DFT results

Formula & Symmetry & Case & Functional & Remark & Mean electron effective mass [m_e] \\
\hline
C$_{4}$H$_{10}$NO$_{5}$Re & Pca2$_{1}$ & under 2 GPa & rVV10 & doubtful & 7.59 \\
lithium niobium oxide (Li$_{7}$NbO$_{6}$) & R3 & (11$\bar{2}$0)-plane biaxial strain: +2% & DFT (PBEsol) & doubtful & 2.60 \\